the gas-phase reaction TiPhCl3 → TiCl3 + Ph by a collision-limit estimate on PBE0-D3(BJ) (remark: not checked against measurements) => upper-bound log10 k(p→∞) at 400 °C, with k in s⁻¹ -0.2
gas-phase reaction LaCp2Br → LaCp2 + Br by a collision-limit estimate on ωB97M-V//PBE0-D3(BJ) (remark: not checked against measurements) => upper-bound log10 k(p→∞) at 200 °C, with k in s⁻¹ -34.8, upper-bound log10 k(p→∞) at 300 °C, with k in s⁻¹ -25.8, upper-bound log10 k(p→∞) at 400 °C, with k in s⁻¹ -19.4
the gas-phase reaction TaCl3(NMe2)2 → TaCl3(NMe2) + NMe2 by a collision-limit estimate on PBE0-D3(BJ) (remark: not checked against measurements) => upper-bound log10 k(p→∞) at 400 °C, with k in s⁻¹ -2.5
gas-phase reaction LaCp2(hmds) → LaCp2 + hmds, hmds: bis(trimethylsilyl)amido by a collision-limit estimate on ωB97M-V//PBE0-D3(BJ) (remark: not checked against measurements) => upper-bound log10 k(p→∞) at 200 °C, with k in s⁻¹ -30.9, upper-bound log10 k(p→∞) at 300 °C, with k in s⁻¹ -21.5, upper-bound log10 k(p→∞) at 400 °C, with k in s⁻¹ -15.0